Calculated properties

A Ga atom (bonded to 5 O at 1.86 to 1.98 Å) in a-InGaZnO4 (cooling rate 3 K/ps) (melt-quench model no. 3, without defects) was studied in r²SCAN (remark: such values missed their lab check; a learned potential made the glass), where its C_Q(⁷¹Ga) equals 18.0 MHz and its quadrupolar asymmetry equals 0.73.